r2SCAN meta-GGA run on tetragonal PbNaSCl in P4/mmm, tetragonal (remark: without LO-TO splitting) finished: top optical phonon = 144 cm⁻¹
r2SCAN+rVV10 run on monoclinic potassium hexabromostannate(IV) (remark: without LO-TO splitting) finished: top optical phonon = 219 cm⁻¹